Hf_In near the a-Al$_2$O$_3$/a-In$_3$GaZn$_2$O$_8$ interface, a-In$_3$GaZn$_2$O$_8$ side of interface 1, d = 2.4 Å by r2SCAN (remark: one site in one model; shallow levels aren't counted) → stable charge state across the a-In$_3$GaZn$_2$O$_8$ band gap 1 e